Calculated properties

Co2GaAl (space group Fm-3m), (110) surface, 10.0 Å film by DFT (r2SCAN) → density of states within about 0.2 eV of the Fermi energy 0.550 states/eV per atom
gold(0001) surface (space group R-3m), slab thickness = 14.3 Å by optPBE-vdW → density of states within about 0.2 eV of the Fermi energy 0.307 states/eV per atom
SrCu3Ge2 (space group C2/m), (100) surface, 14.2 Å film by DFT (r2SCAN) → density of states within about 0.2 eV of the Fermi energy 0.293 states/eV per atom
Sc5Zn4Al (space group P4/mmm), (101) surface, 13.0 Å film by r²SCAN+rVV10 → density of states within about 0.2 eV of the Fermi energy 0.853 states/eV per atom
AgCu4Zn5(110) surface (space group P4/mmm), slab thickness = 6.0 Å by SG4 → density of states within about 0.2 eV of the Fermi energy 0.358 states/eV per atom
Zr2Ge (space group P4/nmm), (100) surface, 9.8 Å film by BEEF-vdW → density of states within about 0.2 eV of the Fermi energy 1.171 states/eV per atom
TaCo2Al5 (space group I4/mmm) by hybrid DFT (HSE06) → density of states within about 0.2 eV of the Fermi energy 0.097 states/eV per atom
CdSn4Te5 (space group I4/mmm) by BEEF-vdW → density of states within about 0.2 eV of the Fermi energy 0.118 states/eV per atom
LaY2ScIn4 (space group R-3m) by DFT-PBEsol → density of states within about 0.2 eV of the Fermi energy 0.628 states/eV per atom, G_VRH 22.10 GPa, E_VRH 59.22 GPa, elastic constant C11 113.4 GPa, elastic constant C12 44.81 GPa, elastic constant C13 28.90 GPa
Pd6BBi2(111) surface (space group Fm-3m), slab thickness = 14.5 Å by vdW-DF (remark: doubtful) → density of states within about 0.2 eV of the Fermi energy 0.492 states/eV per atom
Y3Pd2Sn3 (space group P-62m) by DFT (LDA) → density of states within about 0.2 eV of the Fermi energy 0.536 states/eV per atom
BaIrNiSi2 (space group I-4m2) by DFT (r2SCAN) → density of states within about 0.2 eV of the Fermi energy 0.490 states/eV per atom
HfCrSi(001) surface (space group Pnma), slab thickness = 11.7 Å by vdW-DF2 → density of states within about 0.2 eV of the Fermi energy 0.733 states/eV per atom
LaMn6Sn4Ge2 (space group P6/mmm), (10-11) surface, 4.1 Å film by DFT-PBEsol → density of states within about 0.2 eV of the Fermi energy 0.824 states/eV per atom, spin polarisation in the vicinity of the Fermi level -8.80 %, maximum site-projected spin moment 3.325 Bohr magnetons
Zr6SiSb2 (space group P-62m), (10-10) surface, 19.5 Å film by DFT-PBEsol → density of states within about 0.2 eV of the Fermi energy 0.656 states/eV per atom
PtSbSe(010) surface (space group Pmn2_1), slab thickness = 10.3 Å by BEEF-vdW → density of states within about 0.2 eV of the Fermi energy 0.698 states/eV per atom